First-principles data

SCAN+rVV10 run on Pb5ZnSe2Te4 (space group P3m1) finished: ΔH_f = -0.26 eV/atom
SG4 run on Ta2VCN2 (space group Cm) finished: ΔH_f = -0.93 eV/atom
r2SCAN+D3(BJ) run on Ga4SSe3Te2 (space group R3m) finished: ΔH_f = -0.43 eV/atom
GGA-PBEsol run on FeCo3 (space group R-3m) finished: ΔH_f = 0.05 eV/atom
SevenNet-l3i5 (machine-learned potential) run on NaLi2F3 (space group Immm) finished: ΔH_f = -2.87 eV/atom
GGA-PBEsol run on Sr2BiF2 (space group I4/mmm) finished: ΔH_f = -2.73 eV/atom
WC run on RbMgAuS2 (space group Cmme) (remark: doubtful: it includes the strain energy of another functional's geometry) finished: ΔH_f = -1.02 eV/atom
rev-vdW-DF2 run on ZrGe2S2Se4 (space group C2) (remark: doubtful: it includes the strain energy of another functional's geometry) finished: ΔH_f = -0.52 eV/atom
r2SCAN+rVV10 run on La2NiZnC (space group P4/mmm) finished: ΔH_f = -0.29 eV/atom
GGA-PBEsol run on SrVO2 (space group R-3m) (remark: not the ground state) finished: ΔH_f = -2.13 eV/atom
GGA-PBEsol run on VMnIn2 (space group F-43m) (remark: doubtful) finished: ΔH_f = 0.35 eV/atom
r²SCAN run on CdHgZn2Te4 (space group P3m1) finished: ΔH_f = -0.45 eV/atom
LAK run on Ba4SiGe (space group R-3m) (remark: doubtful: it includes the strain energy of another functional's geometry) finished: ΔH_f = -0.42 eV/atom
GGA-PBEsol run on KGaTe2 (space group I-42d) finished: ΔH_f = -0.63 eV/atom
HSE run on Mg2Hg4Te5Se (space group Cm) finished: ΔH_f = -0.56 eV/atom
PET-OMat-S (machine-learned potential) run on In4Ni4Bi3Sb (space group P-43m) finished: ΔH_f = -0.06 eV/atom
optB86b-vdW run on BeZn2Se3 (space group P3m1) finished: ΔH_f = -0.69 eV/atom
BEEF-vdW run on K2CoO2F (space group P-3m1) finished: ΔH_f = -1.62 eV/atom
HSE run on Zn2Ga2Sn2Sb5P (space group C2) finished: ΔH_f = -0.13 eV/atom
GGA-PBEsol run on RhNiIn2 (space group Fm-3m) finished: ΔH_f = -0.25 eV/atom
BEEF-vdW run on Zr2Cu3In2 (space group R-3m) finished: ΔH_f = -0.05 eV/atom
HSE run on LaAgMgIn4 (space group P4/mmm) finished: ΔH_f = -0.34 eV/atom
PET-MAD-S 1.6 (machine-learned potential) run on CsRbCd2As2 (space group P4mm) finished: ΔH_f = -0.55 eV/atom
OFR2 run on Zn2SnTe2Se2 (space group P2) finished: ΔH_f = -0.43 eV/atom